| Compound | System | Theory | Remark | Result |
|---|---|---|---|---|
| reaction IrCp(CO)2* → Ir(CO)2* + (Cp)* on Ir(111) precovered with 5.0 O per nm² | surface cell area 1.61 nm² | optB88-vdW//rev-vdW-DF2 | the same calculation in rev-vdW-DF2 missed its lab check on clean surfaces' barriers; an adsorbate's ring lies on the surface, and has nearly left its metal; DFT didn't follow the whole path | activation barrier from the adsorbed reactant 0.44 eV |
| reaction Hf(NH3)CpCl2* → Hf(NH2)CpCl2* + H* on Hf/N-terminated HfN(100) | - | RPBE//rev-vdW-DF2 | the barrier may be too low, as DFT didn't follow the whole path | activation barrier from the adsorbed reactant 0.57 eV |
| elementary step Al(CH3)3* → Al(CH3)2* + CH3* over the Al/Rh termination of RhAl(110) after deposition of 15.8 Al atoms per nm² | surface cell area 1.01 nm² | r2SCAN+rVV10//rev-vdW-DF2 | the same calculation in rev-vdW-DF2 missed its lab check on clean surfaces' barriers; the surface itself rearranges | activation barrier from the adsorbed reactant 0.11 eV; reverse activation barrier from the separately adsorbed products 0.21 eV; energy of the transition state relative to the gas-phase reactant -1.05 eV |
| the reaction Mo(C6H6)2* → Mo(C6H6)* + C6H6* on Mo/Si-terminated tetragonal MoSi2(110) | - | optB88-vdW//rev-vdW-DF2 | the same calculation in rev-vdW-DF2 missed its lab check; DFT didn't follow the whole path | activation barrier from the adsorbed reactant 1.30 eV; energy of the transition state relative to the gas-phase reactant 0.31 eV |
| elementary step CHCOH* → CCOH* + H* on the Al/Cu-terminated η2-CuAl(001) surface, with cell axes ordered b < c < a | - | rev-vdW-DF2 | this method missed its lab check | activation barrier from the adsorbed reactant 1.54 eV; energy of the transition state relative to the gas-phase reactant -1.07 eV |
| Ti(C6H6)2* → Ti(C6H6)* + C6H6* on C54-TiSi2(111) (Si-terminated) with 3.9 N(CH3)2/nm² preadsorbed | surface cell area 1.82 nm² | r2SCAN+rVV10//rev-vdW-DF2 | the same calculation in rev-vdW-DF2 missed its lab check on clean surfaces' barriers; the barrier may be too high, as the path starts above the reactants' lowest state; the layer rearranges into a higher form than its reference, and a lower one may exist; the search may have missed a lower arrangement of the layer; DFT didn't follow the whole path | activation barrier from the adsorbed reactant 2.04 eV; energy of the transition state relative to the gas-phase reactant 1.45 eV |
| splitting of surface-bound Ta(CH3O)4(NH3) into surface-bound Ta(CH3O)3(NH3) and CH3O on the nitrogen-terminated (10-11) face of the epsilon phase of TaN | - | RPBE//rev-vdW-DF2 | the barrier may be too low, as DFT didn't follow the whole path | activation barrier from the adsorbed reactant 0.34 eV |
| reaction SiCl3OC(CH3)(CHC(CH3)(O))* → acac* + SiCl3* on Ni/Si-terminated NiSi(010) (axes b < a < c) | acac: acetylacetonate | RPBE//rev-vdW-DF2 | a lower, chelated state may have been missed; the path may rise further; may include a sideways shift of the top layer, which this method favours; only an estimate, as no saddle converged | activation barrier from the adsorbed reactant 0.53 eV |
| reaction Cu(hfac)(cod)* → Cu(cyclo[CH2CH2CHCHCH2CHCHCH])(hfac)* + H* on Al-terminated θ-CuAl2(001) precovered with 1.6 hfac per nm² | 1.83 nm² cell, cod: 1,5-cyclooctadiene, hfac: hexafluoroacetylacetonate | RPBE//rev-vdW-DF2 | the surface itself rearranges; the layer rearranges into a higher form than its reference, and a lower one may exist; an adsorbed state may be short-lived; it may split as it lands; the barrier may be far too high, as the path may not begin at the reactant's lowest pose; the barrier may be too low, as DFT didn't follow the whole path; the reactant is unbound in this method, so this means little | activation barrier from the adsorbed reactant 1.62 eV |
| reaction Rh(CH2CHCHCH2)(Cp)* → Rh(Cp)* + CH2CHCHCH2* on Rh(211) precovered with 11.2 H per nm² | surface cell area 1.78 nm² | optB88-vdW//rev-vdW-DF2 | the same calculation in rev-vdW-DF2 missed its lab check on clean surfaces' barriers | activation barrier from the adsorbed reactant 0.08 eV; energy of the transition state relative to the gas-phase reactant -2.59 eV |
| CH3N* → CH3* + N* on the Al-terminated Ni2Al3(10-11) surface | - | r2SCAN+rVV10//rev-vdW-DF2 | the same calculation in rev-vdW-DF2 missed its lab check | activation barrier from the adsorbed reactant 1.53 eV |
| SiF2I* → SiFI* + F* on Co/Si-terminated CoSi2(110) | - | r2SCAN+rVV10//rev-vdW-DF2 | the same calculation in rev-vdW-DF2 missed its lab check | activation barrier from the adsorbed reactant 0.89 eV |